DFT results

Within rSCAN, HfZr (P-6m2) is found to have a density of states within about 0.2 eV of the Fermi energy of 0.759 states/eV per atom and a mean magnitude of the group velocity on the Fermi surface of 3.866 10⁵ m/s.